compound	space group	system	theory	volume [Å³/atom]
Au2Ba3	R-3, #148	(0001) plane strained biaxially by -1%	PBEsol	35.6
AlLa5O9	P3m1, #156	-	rSCAN	15.2